Calculated properties

- BaPPt3 in P4mm, tetragonal, fixed SrPt3P cell: OFR2 electronic DOS in a window of about ±0.2 eV centered on the Fermi energy 0.582 states/eV per atom